Within DFT-PBE, rocksaline MgMoN<sub>2</sub> is found to have a G of 184.7 GPa and a Young's modulus of elasticity of 443 GPa.